According to harmonic transition-state theory on optB88-vdW//rev-vdW-DF2, the reaction CH3O* → CH3* + O* on Al/Ru-terminated RuAl(110) (remark: the same calculation in rev-vdW-DF2 missed its lab check on barriers) has a 200 °C forward rate constant, log10(k/s⁻¹) of 1.1, a 300 °C forward rate constant, log10(k/s⁻¹) of 3.1, a 400 °C forward rate constant, log10(k/s⁻¹) of 4.5 and a log10 of the reverse rate coefficient in s⁻¹ per surface site at 300 °C, for unit coverages of the reacting species of -2.2.

According to harmonic transition-state theory on rev-vdW-DF2, the reaction NiCp(NO)* + H* → Ni(NO)* + CpH* on Ni/Si-terminated NiSi(111) precovered with 2.6 H per nm² (supercell area of 1.16 nm²) (remark: this method missed its lab check on clean surfaces' barriers; the layer rearranges into a higher form than its reference, and a lower one may exist; a lower path, on which other bonds change too, may exist; only an estimate, as no saddle converged; may be too fast, as any rise to the separated fragments isn't counted; further bonds break past the saddle) has a log10(k_f/s⁻¹) at 200 °C, per site at unit coverages of -6.3, a log10(k_f/s⁻¹) at 300 °C, per site at unit coverages of -2.8 and a log10(k_f/s⁻¹) at 400 °C, per site at unit coverages of -0.3.

According to harmonic transition-state theory on r2SCAN+rVV10//rev-vdW-DF2, the elementary step C2H2* → CHC* + H* over Al/Rh-terminated RhAl(110) with 15.8 Al adatoms per nm² (supercell area of 1.01 nm²) (remark: the same calculation in rev-vdW-DF2 missed its lab check on clean surfaces' barriers; the surface itself rearranges) has a 200 °C forward rate constant, log10(k/s⁻¹) of -5.3, a 300 °C forward rate constant, log10(k/s⁻¹) of -2.1, a 400 °C forward rate constant, log10(k/s⁻¹) of 0.2 and a log10 γ at 300 °C, γ = reaction probability per gas-surface collision of -0.7.

At the harmonic transition-state theory on rev-vdW-DF2 level, Ir(cyclo[CH2CH2CHCHCH2CHCHCH])(EtCp)* → Ir(EtCp)* + cyclo[CH2CH2CHCHCH2CHCHCH]* on Ir(100) (remark: this method missed its lab check on barriers; an adsorbate's ring lies on the surface, and has nearly left its metal; DFT didn't follow the whole path) shows a 200 °C forward rate constant, log10(k/s⁻¹) of -1.1, a 300 °C forward rate constant, log10(k/s⁻¹) of 1.4 and a 400 °C forward rate constant, log10(k/s⁻¹) of 3.2.

At the harmonic transition-state theory on rev-vdW-DF2 level, the surface reaction HCOOH_ads → CHOH_ads + O_ads on Ru(0001) with 11.8 × 10¹⁴ cm⁻² of preadsorbed F (supercell area of 1.02 nm²) (remark: this method missed its lab check on clean surfaces' barriers) shows a 200 °C forward rate constant, log10(k/s⁻¹) of -5.7, a 300 °C forward rate constant, log10(k/s⁻¹) of -2.6, a 400 °C forward rate constant, log10(k/s⁻¹) of -0.5, a log10 of the reverse rate coefficient in s⁻¹ per surface site at 300 °C, for unit coverages of the reacting species of 8.7 and a log10 of the reactive sticking coefficient at 300 °C, neglecting site blocking by the layer of -8.5.

According to harmonic transition-state theory on r2SCAN+rVV10//rev-vdW-DF2, the reaction H2O* + F* → HF* + OH* on Mo(321) precovered with 10.8 F per nm² (1.11 nm² cell) (remark: the same calculation in rev-vdW-DF2 missed its lab check on clean surfaces' barriers) has a log10(k_f/s⁻¹) at 200 °C, per site at unit coverages of 8.3, a log10(k_f/s⁻¹) at 300 °C, per site at unit coverages of 8.8, a log10(k_f/s⁻¹) at 400 °C, per site at unit coverages of 9.2 and a log10 of the reverse rate coefficient in s⁻¹ per surface site at 300 °C, for unit coverages of the reacting species of 8.4.

According to harmonic transition-state theory on optB88-vdW//rev-vdW-DF2, the reaction Al(dmap)Cl* → Al(dmap)* + Cl* on Al-terminated NiAl(100) (dmap: 1-dimethylamino-2-propoxide) (remark: the same calculation in rev-vdW-DF2 missed its lab check on barriers) has a 200 °C forward rate constant, log10(k/s⁻¹) of 11.7, a 300 °C forward rate constant, log10(k/s⁻¹) of 11.8, a 400 °C forward rate constant, log10(k/s⁻¹) of 12.0 and a log10 of the reverse rate coefficient in s⁻¹ per surface site at 300 °C, for unit coverages of the reacting species of 10.3.

According to harmonic transition-state theory on optB88-vdW//rev-vdW-DF2, the reaction NiCp(NO)* → Ni(NO)* + (Cp)* on Ni-terminated δ-Ni2Si(100) (axes b < a < c) precovered with 7.6 H per nm² (1.05 nm² cell) (remark: the same calculation in rev-vdW-DF2 missed its lab check on clean surfaces' barriers; the layer rearranges into a higher form than its reference, and a lower one may exist; the barrier may be too high, as the path starts above the reactants' lowest state; may be too fast, as any rise to the separated fragments isn't counted) has a 200 °C forward rate constant, log10(k/s⁻¹) of -3.6, a 300 °C forward rate constant, log10(k/s⁻¹) of -0.7 and a 400 °C forward rate constant, log10(k/s⁻¹) of 1.3.